Task: estimate the r2SCAN ΔSCF on r2SCAN+rVV10 geometries result for a C atom (in C12H34N4Zr; bonded to 3 H and N; C-N 1.46 Å; one of 3 alike) of reacted Zr(NEtMe)4 (turned into C12H34N4Zr (with H2 from the slab, on O)) on hydroxylated α-cristobalite SiO2(101) (single silanols, 4.9 OH/nm²) (coverage 0.61 per nm²) (remark: its lab check passed, but had no case like this; other products may be lower).
Answer: core-level C 1s binding energy (from the vacuum level of the adsorbate-free surface, calibrated to one measured line) 291.07 eV